DFT results

HSE gives CaRhCoP2 [I-4m2] (remark: doubtful: the cell's symmetry or starting geometry may have kept it from a lower structure) a N(E) within ~0.2 eV of E_F of 0.310 states/eV per atom, a spin polarization P close to the Fermi level of 14.18 % and a highest spin magnetic moment among all atomic sites of 1.522 μ_B.
HSE predicts that Ga2Al2P3N [P3m1] (remark: doubtful: it includes the strain energy of another functional's geometry) has a ΔE_f of -0.47 eV per atom.
GGA-PBEsol gives bismuth tungstate (Bi2WO6) [Aea2] (uniaxially strained by -2.25% along [010]) a strain energy of 1.850 meV/atom and a tension-positive uniaxial stress of -1.904 GPa.
HSE predicts that KSO4 [P-1] (remark: doubtful: it relaxed to a cell whose proportions differ from the given one's by over 8%) has a calculated electronic band gap of 6.77 eV.
MS-PBEl predicts that RuCo2Al3 [P4/mmm] has a ΔE_f of -0.67 eV per atom.
HSE predicts that Sc2HfP2 [Immm] has a N(E) within ~0.2 eV of E_F of 0.464 states/eV per atom, a G_H of 46.89 GPa, a VRH Young's modulus of 119.8 GPa, a Poisson's ratio (Voigt–Reuss–Hill average) of 0.277, a polycrystalline longitudinal sound velocity of 5.325 km/s and a v_t (polycrystal) of 2.956 km/s.
r²SCAN gives ScGaZnO4 [R3m] ((0001) biaxial strain, ε = +1.5%) a lowest Γ-point phonon frequency excluding acoustic modes (imaginary reported as negative) of 107.6 cm⁻¹, an average high-frequency dielectric constant of 4.066, an orientationally averaged refractive index in the long-wavelength limit of 2.016 and an extraordinary minus ordinary refractive index of -0.035.
LDA predicts that MoNiAu2 [P4mm] has a N(E) within ~0.2 eV of E_F of 0.672 states/eV per atom and a mean Fermi speed of 4.058 10⁵ m/s.